tetragonal PtCo(0 0 1) surface (P4/nmm) (14.4 Å film) was studied in HSE (remark: doubtful: it includes the strain energy of another functional's geometry), where its E_surf equals 0.93 J/m2.
Within HSE, Mo substituting for Mn in Hf2MnB2 (P4/mbm) (1 in 6) is found to have a N(E) within ~0.4 eV of EF of 0.270 states/eV per atom.
An iron-on-manganese substitution in tetragonal MnTiO4 (I-4m2) (1 in 5) was studied in r²SCAN (remark: doubtful: two programs disagree under PBEsol), where its energy of substitution equals 2.09 eV.
Within HSE, monoclinic TaTiO4(0 0 1) surface (P2/c) (7.5 Å film) (remark: doubtful) is found to have a theoretical bandgap energy of 1.37 eV.
cubic SnZnCoRh (F-43m) was studied in GGA-PBEsol, where its theoretical bandgap energy equals 0.00 eV.
Within r²SCAN+SOC, CaLaRh4In2 (P-6m2) is found to have a N(E) within ~0.2 eV of EF of 0.558 states/eV per atom.
Within HSE, Mn substituting for Al in monoclinic AlNbO4 (C2/m) (1 in 6) is found to have a theoretical widest band gap in the vicinity of the Fermi level of 3.365 eV, a theoretical ε(lowest unoccupied) − ε(highest occupied) of 3.365 eV, a M_tot per cell of 4 μB and a max. atomic spin moment ms of 3.454 μB.
trigonal ordered Si0.5Sn0.5 (P3m1) was studied in r²SCAN, where its length of lattice vector a equals 4.248 Å and its c lattice constant equals 13.91 Å.
A neutral strontium antisite on the barium site in cubic Sn3SrBa4O12 (Im-3m) (40-atom cell, from the pure elements) was studied in GGA-PBEsol, where its defect formation energy equals 0.42 eV.
Within GGA-PBEsol, a neutral Ga vacancy (5-fold site) in Ba2AuGa3Ge4 (P-4m2) (40-atom cell) is found to have a N(E) within ~0.4 eV of EF of 0.352 states/eV per atom.
The neutral bismuth vacancy in monoclinic Bi2LaLi2Na (C2/m) (24-atom cell, from the pure elements) was studied in SevenNet-l3i5 (machine-learned potential), where its defect formation energy equals 2.34 eV.
monoclinic ZnAg2Ca2 (C2/m) was studied in optB88-vdW, where its N(E) within ~0.4 eV of EF equals 0.534 states/eV per atom.